Computed values

| crystal | system | functional | remark | E − E_wz [meV per formula unit] |
|---|---|---|---|---|
| Co-substituted ZnO in the layered hexagonal phase, kept flat, with Co at 4.17% cation-site occupancy | σ = 0, single SQS configuration, Zn46Co2O48 | HSE06 on r²SCAN+rVV10 geometries | not checked against measurements; a structure has almost no gap, so the k-mesh may be too coarse | 132.2 |
| zincblende ZnS with 41.7% Mg cation substitution | σ = 0, single SQS configuration, Zn28Mg20S48 | r²SCAN+rVV10 | not checked against measurements | 2.0 |
| rock salt-type AlN:Sr,Hf (4.17% Sr, 4.17% Hf, relative to all cations) | σ = 0, single SQS configuration, Al44Sr2Hf2N48 | DFT (r2SCAN) | the same calculation in r2SCAN+rVV10 missed its lab check | 401.9 |
| zinc blende GaN with Mg on 4.17% of the cation sites and Sn on 4.17% of the cation sites | stress-free, one quasi-random Ga44Mg2Sn2N48 cell | DFT (LDA) | not checked against measurements | 20.3 |
| layered hexagonal (held flat) GaN with Be on 4.17% of the cation sites and Zr on 4.17% of the cation sites | stress-free, one quasi-random Ga44Be2Zr2N48 cell | HSE06 on r²SCAN+rVV10 geometries | not checked against measurements | 427.6 |
| zinc blende ZnO co-doped with 25% Li and 25% In on the cation sites | σ = 0, single SQS configuration, Zn24Li12In12O48 | HSE06 on r²SCAN+rVV10 geometries | not checked against measurements | 39.3 |
| AlN with dual cation substitution by Mg (6.25%) and Mo (2.08%) in the layered-hexagonal (h-BN-type) phase, layers held planar | σ = 0, single SQS configuration, Al44Mg3MoN48 | DFT (r2SCAN) | not checked against measurements | 181.1 |
| zincblende Al0.67Sc0.33N with 8.33% of the cations replaced by Zn and 8.33% of the anions by O | σ = 0, single SQS configuration, Al28Sc16Zn4N44O4 | DFT (PBEsol) | not checked against measurements | 100.8 |
| zinc blende Al0.67Sc0.33N co-doped with 2.08% Zn and 2.08% Hf on the cation sites | σ = 0, single SQS configuration, Al30Sc16HfZnN48 | DFT (r2SCAN) | not checked against measurements | 112.1 |
| zincblende GaN with 4.17% Dy cation substitution | σ = 0, single SQS configuration, Ga46Dy2N48 | DFT (PBEsol) | not checked against measurements | 17.2 |
| rock salt AlN with Zn on 4.17% of the cation sites and O on 4.17% of the anion sites | stress-free, one quasi-random Al46Zn2N46O2 cell | DFT (PBEsol) | the same calculation in r2SCAN+rVV10 missed its lab check | 228.6 |
| zinc blende ZnO co-doped with 4.17% Li and 4.17% Al on the cation sites | σ = 0, single SQS configuration, Zn44Li2Al2O48 | DFT (PBEsol) | not checked against measurements | 20.5 |